r2SCAN+D3(BJ)-ATM gives Ba2In2O5 (space group C2/m) an electron effective mass of 0.33 m_e.
HSE06 hybrid DFT gives BaK2HfSe3S (space group P1) an electron effective mass of 0.85 m_e.
vdW-DF3-opt2 predicts that Mg2PdO4 (space group Cmmm) (remark: doubtful) has an electron effective mass of 0.71 m_e.
vdW-DF2 gives Mg4ZnCdSe6 (space group C2/m) an electron effective mass of 0.11 m_e.
WC predicts that RbCrTeS (space group Cm) (remark: doubtful) has an electron effective mass of 0.38 m_e.
TASK gives Tl2ZnF4 (space group I4/mmm) an electron effective mass of 0.51 m_e.
r2SCAN meta-GGA gives BeZn4S5 (space group I-4m2) an electron effective mass of 0.23 m_e.
HSE06 hybrid DFT gives Be2Si2P3Sb (space group C2) an electron effective mass of 0.28 m_e.
r2SCAN+rVV10 gives HfPt2S3Se3 (space group P3m1) an electron effective mass of 0.43 m_e.
r2SCAN meta-GGA predicts that ScIn2AlN4 (space group P2/m) has an electron effective mass of 0.18 m_e.
vdW-DF predicts that Mg2Zn2Se3Te (space group C2) has an electron effective mass of 0.15 m_e.
HSE06 hybrid DFT gives NaAlZrO4 (space group I-4) an electron effective mass of 0.60 m_e.
DFT (PBEsol) predicts that Mg2CdZn2Se5 (space group R3m) has an electron effective mass of 0.11 m_e.
r2SCAN meta-GGA gives ScAl4N5 (space group I4/m) an electron effective mass of 0.49 m_e.
r2SCAN+rVV10 predicts that TlInF2 (space group Imma) has an electron effective mass of 0.35 m_e.
DFT (PBEsol) gives CdZn3SeTe3 (space group Amm2) (remark: doubtful: the gap is so narrow that the bands may be inverted) an electron effective mass of 0.06 m_e.